Within ωB97M-V/SMD//B3LYP-D4, the first transition state in the aqueous cleavage of the Si-O bond of Si(CH=CH2)(OH)2-OSiH3 (a cluster model of a low-k film or a silane's monolayer) by F⁻ (3 further explicit waters, etchant at 1 mol/L, associative path; at this point: Si-F forms) is found to have a Wiberg index of the scissile Si–O bond to the leaving group of 0.61, a partial charge on the central Si from IAO population analysis of 1.78 e, a leaving O atom charge (IAO) of -1.04 e and a WBI of the forming Si–F bond of 0.23.
Al(C2H5)3I adsorbed on the Al-terminated θ-CuAl2(001) surface was studied in optB88-vdW//rev-vdW-DF2 (remark: the same calculation in rev-vdW-DF2 missed its lab check), where its E_f (vs. Al(s), CH4(g), HI(g), H2(g)) equals 1.21 eV.
the gas-phase reaction Hf(NMe2)3(OSiMe3) → Hf(NMe2)3 + OSiMe3 was studied in a collision-limit estimate on CCSD(T)//PBE0-D3(BJ) (remark: not checked against measurements), where its log10 of the upper limit to the high-pressure-limit rate constant (s⁻¹) at 200 °C equals -46.9, its log10 of the upper limit to the high-pressure-limit rate constant (s⁻¹) at 300 °C equals -35.3 and its log10 of the upper limit to the high-pressure-limit rate constant (s⁻¹) at 400 °C equals -27.1.
the tetragonal polymorph of ZrO2 (P42/nmc) with 6.25% of its cation sites taken by Al and 6.25% by Ta (unstressed, disorder represented by a single Zr28Al2Ta2O64 quasirandom cell) was studied in PBEsol (remark: the same calculation in r2SCAN+rVV10 missed its lab check), where its relative energy (polar Pca2_1 phase = 0) equals 5.2 meV per formula unit.
The reaction AsH3(g) → AsH2* + H* (dissociative adsorption) at the two atoms of one dimer (bare Ge and bare Ge) on otherwise H-covered Ge(001)-2×1 (2.56 nm² cell) was studied in HSE06-D3(BJ)//r²SCAN+rVV10 (remark: r2SCAN+rVV10 missed its lab check on barriers), where its activation energy with respect to the adsorbed reactant equals 0.70 eV, its transition state energy with respect to the isolated reactants equals -0.20 eV and its barrier for the reverse reaction equals 1.81 eV.
An In atom (bonded to 3 C, and to N of the surface) of intact adsorbed InMe3 on amorphous Si3N4 with 4.3 NH2 and 4.3 NH per nm² (coverage 0.86 per nm²) was studied in PBEsol ΔSCF on r²SCAN+rVV10 geometries (remark: not checked against measurements; one small patch, and a learned potential made the glass; the surface is metastable, as it has a lower form; at best metastable, as a reacted form is lower), where its indium 3d5/2 core-electron binding energy relative to that of In bonded to 3 C in an isolated In(CH₃)₃ molecule equals -2.65 eV.
near-interfacial V_O in an amorphous HfO2/In3GaZn2O8 bilayer, both layers amorphous (0.5 Å into the amorphous In3GaZn2O8 from interface 2, total charge 0, reaction: the O vacancy + H2 → 2 H on its cations) was studied in HISS (remark: one path at one site in one model; may include a change elsewhere in the stack; not checked against measurements), where its relative energy of the final state (zero: separated neutral site and H2 gas molecule) equals 0.47 eV.
A free-standing [110] NW (diameter 1.27 nm) of molybdenum (No. 229) (36 atoms per period) was studied in PBEsol + non-self-consistent spin-orbit coupling on rescaled r²SCAN geometries, where its density of states at the Fermi level equals 0.998 states/(eV atom).
the Σ5 (310)[001] symmetric tilt grain boundary in rutile TiO2 was studied in HSE06 (remark: from thin grains and few k-points, so it can be tenths of an eV off; may depend on the cell's size), where its calculated band gap Eg equals 3.58 eV, its energy of the highest occupied state relative to the bulk valence-band top equals -0.13 eV and its lowest unoccupied level measured from the bulk CBM equals 0.05 eV.
The reaction Ga(CH3)3(g) → Ga(CH3)2* + CH3* (dissociative adsorption; Ga(CH3)2 goes to the N atom and CH3 to the Ga atom) at two bonded surface atoms (bare Ga and bare N) on clean (10-10) face of Al0.25Ga0.75N (1.29 nm² supercell) was studied in RPBE//r²SCAN+rVV10 (remark: not checked against measurements; one random arrangement of the alloy), where its energy of adsorption before reaction, with negative values for bound states equals -0.28 eV and its E(product) − E(separated reactants) equals -1.21 eV.
the decomposition of surface-bound CH3NC(CH3)NC to surface-bound CH2NC(CH3)NC and hydrogen adatom on Ru(0001) was studied in optB88-vdW//rev-vdW-DF2 (remark: the same calculation in rev-vdW-DF2 missed its lab check), where its forward barrier Ea,fwd, referenced to the adsorbed reactant equals 0.50 eV.
The reaction SnH4(g) → SnH3* + H* (dissociative adsorption) at two bonded surface atoms (bare Si and bare Si) on otherwise H-passivated Si(110) surface (1.25 nm² supercell) was studied in HSE06-D3(BJ)//r²SCAN+rVV10 with a ωB97M-V cluster correction (remark: not checked against measurements), where its energy of adsorption before reaction, with negative values for bound states equals -0.64 eV and its E(product) − E(separated reactants) equals -2.75 eV.
gaseous MoCl3(NEtMe) (name: trichloro(ethylmethylamido)molybdenum) was studied in binary-encounter-Bethe (BEB) theory on Hartree-Fock orbitals with an ωB97M-V threshold (remark: not checked against measurements; Hartree-Fock's electronic state may differ from DFT's), where its electron-impact TICS at 70 eV equals 22.6 Å², its electron-impact TICS at 100 eV equals 22.1 Å², its electron-impact TICS at 200 eV equals 17.6 Å², its electron-impact TICS at 500 eV equals 10.3 Å² and its electron-impact TICS at 1000 eV equals 6.25 Å².
a single sulfur atom on the (0001) face of cobalt was studied in RPBE (remark: not checked against measurements), where its adatom binding energy relative to the free atom (negative = bound) equals -4.729 eV.
the gas-phase dissociative electron attachment e⁻ + InMe2(NSi2H6) → InMe(NSi2H6)⁻ + CH3 was studied in ωB97M-V//ωB97X-D3(BJ) (remark: not checked against measurements), where its thermodynamic energy threshold E_thr at 0 K equals 0.59 eV.
a free-standing HfO2 slab (parent phase: antipolar orthorhombic Pbca, orientation: (010), cation layers: 6) (indexed with a = 10.0 Å, b = 5.2 Å, c = 5.0 Å, no adsorbates) was studied in r²SCAN+rVV10 (remark: not checked against measurements), where its average cation Bader charge in cation layer 1 from the surface (averaged over both surfaces) equals 2.57 e, its average cation Bader charge in cation layer 2 from the surface (averaged over both surfaces) equals 2.65 e and its average cation Bader charge in cation layer 3 from the surface (averaged over both surfaces) equals 2.66 e.